DFT results

| crystal | space group | case | theory | remark | result |
|---|---|---|---|---|---|
| gaseous tetrakis(trifluorophosphine)nickel (Ni(PF3)4) | - | P atom (bonded to 3 F and Ni; one of 4 alike), isolated, in vacuum | r2SCAN on r2SCAN+rVV10 geometries | - | ground-state Bader charge of P 2.43 e; final-state partial charge on P from Bader analysis, including the charge of the core hole 2.28 e |
| Ir(111) slab with a p(2×2) array of O adatoms in threefold fcc positions (¼ monolayer) | - | P atom (in Cl2P; bonded to 2 Cl, and to O and Ir of the surface) of reacted PCl3 (split into Cl2P (on Ir and O) and Cl (on Ir)), at a coverage of 0.98/nm² | r2SCAN on r2SCAN+rVV10 geometries | other products may be lower | ground-state Bader charge of P 2.06 e; final-state partial charge on P from Bader analysis, including the charge of the core hole 1.34 e; core-hole-induced increase in the adsorbate's Bader electron count (overestimates CT) 1.20 |
| wurtzite GaN | P63mc | P on N's site next to a vacancy of N, charge -1, atom: P with 4 Ga at 2.22 to 2.29 Å, part of the defect | r2SCAN | - | ground-state Bader charge of P -1.04 e |
| beta-silicon nitride | - | complex formed by a P atom occupying a Si lattice site and a Ge atom occupying a Si lattice site, charge -1, atom: P with 3 N at 1.73 to 1.77 Å, part of the defect | r2SCAN | - | ground-state Bader charge of P 2.03 e |
| alpha-quartz silica | - | complex formed by an O vacancy and a P atom occupying a Si lattice site, charge -1, atom: P with 2 O at 1.67 to 1.68 Å and 1 Si at 2.33 Å, part of the defect | r2SCAN | - | ground-state Bader charge of P 1.02 e |